DFT results

[r2SCAN] CuGaSeS [Cc]: enthalpy of formation = -0.64 eV/atom
[r2SCAN+U+rVV10] monoclinic KNdPdO3 [C2/m, no. 12]: enthalpy of formation = -2.22 eV/atom
[r2SCAN] rhombohedral Mg4Pd3 [R-3, no. 148]: enthalpy of formation = -0.62 eV/atom
[r2SCAN] B27 titanium monosilicide: enthalpy of formation = -0.80 eV/atom [expt.: formation enthalpy -39.2 kcal/mol (orthorhombic)]